transition-state theory on r2SCAN+rVV10 (no better than guessing on published processes) gives the initial uptake of Hf(NO3)4 after the inhibitor bis(dimethylamino)dimethylsilane (100 Pa; a layer with a one-molecule gap in each cell wherever it stays) on clean Cu(111) compared with amorphous SiO2 with an OH density of 4.1 nm⁻² (under 10 Pa of precursor) (remark: this method missed its lab check on sticking probabilities; first steps on ideal surfaces, not a film's selectivity; one patch of a glass that a learned potential made; the slab has a lower form; this approach missed its lab check on selectivity; uptake on Cu(111) may be too high; uptake on SiO2 may be too high) a log10 of the uptake rate on Cu(111) over that on SiO2 (150 °C) of 2.0, a log10 of the uptake rate on Cu(111) over that on SiO2 (250 °C) of 2.0 and a log10 of the uptake rate on Cu(111) over that on SiO2 (350 °C) of 2.3.